Calculated properties

r²SCAN+rVV10 run on clean (100) surface of TiN, WCl5 adsorbed on a full inhibitor layer of acetylacetone (enol) (bound by Hacac → C5H7O2* + ½ H2; 3.4 per nm²), surface cell area 1.78 nm² (remark: the adsorbed precursor is ionized, so this holds only at about one per cell) finished: d_min(Cl_molecule–H_inhibitor) = 2.63 angstrom, height of the precursor W atom above the topmost heavy atom of the undisturbed layer = 3.2 angstrom, net Bader charge of the adsorbed molecule = -0.81 e
r²SCAN+rVV10 run on clean W(110) surface, MoCl5 adsorbed on a full inhibitor layer of methanethiol (bound by MeSH → CH3S* + ½ H2; 8.1 per nm²), less one molecule per cell,, surface cell area 1.48 nm² (remark: the adsorbed precursor is ionized, so this holds only at about one per cell; the reference layer relaxed to a lower form) finished: d_min(Cl_molecule–H_inhibitor) = 2.60 angstrom, height of the precursor Mo atom above the topmost heavy atom of the undisturbed layer = 3.2 angstrom, net Bader charge of the adsorbed molecule = -0.90 e